Computed values

Calculations on Ga2Se2S3 (Cm) with HLE17 (remark: doubtful) yield a m<sub>h</sub>* (harmonic average over directions) of 1.722 m₀.

Calculations on the (100) tetragonal CaIn<sub>2</sub>Ga<sub>2</sub> surface (I4/mmm) (t<sub>film</sub> = 6.8 Å) with DFT (PBEsol) yield a DOS near E<sub>F</sub> (about ±0.2 eV) of 0.575 states/eV per atom.

Calculations on the (101) surface of YSc2Pd3 (P4/mmm) (9.4 Å film) with optB88-vdW yield a DOS near E<sub>F</sub> (about ±0.2 eV) of 0.692 states/eV per atom.

Calculations on a neutral vacant Pt site (site 5 of 5) in trigonal Pt<sub>5</sub>SSe<sub>8</sub>Te (P3m1) (45-atom host supercell) with HSE06+D3(BJ) yield a DOS near E<sub>F</sub> (about ±0.4 eV) of 0.188 states/eV per atom.

Calculations on rhombohedral MnNi<sub>2</sub>Al<sub>4</sub> (R-3m) with HISS yield a DOS near E<sub>F</sub> (about ±0.4 eV) of 0.198 states/eV per atom, a spin polarisation near the Fermi level of 30.49 % and a highest spin moment of any atom of 3.984 μ_B.

With DFT (LDA), we obtain for neutral antisite Sb on the P sublattice in monoclinic GaAl<sub>2</sub>PSb<sub>2</sub> (Cm) (30-atom supercell, referenced to the pure elements) (remark: doubtful: it includes the strain energy of another functional's geometry) a defect formation enthalpy ΔH<sub>f</sub> of 0.45 eV.

Calculations on a neutral O interstitial in cubic BaIr<sub>2</sub> (P4<sub>3</sub>32) (24-atom host supercell) with MS-B86bl yield a DOS near E<sub>F</sub> (about ±0.4 eV) of 0.580 states/eV per atom.

Calculations on a neutral Ru-on-Nb antisite in Nb2Ru2Au (P4/mbm) (30-atom cell, from the pure elements) with PET-OMat-S (machine-learned potential) yield a defect formation enthalpy ΔH<sub>f</sub> of 1.25 eV.